Simulation summary

Within DFT-r2SCAN, Pt (Fm-3m) (under [111] uniaxial tensile stress) (remark: a lower, probably false magnetic state was set aside; past the first instability in r2SCAN) is found to have a bond length d of the most stretched Pt–Pt pair at a tensile strain of 20% of 3.135 Å, a bond length d of the most stretched Pt–Pt pair at a tensile strain of 22.5% of 3.182 Å, a bond length d of the most stretched Pt–Pt pair at a tensile strain of 25% of 3.231 Å, a bond length d of the most stretched Pt–Pt pair at a tensile strain of 27.5% of 3.279 Å and a bond length d of the most stretched Pt–Pt pair at a tensile strain of 30% of 3.328 Å.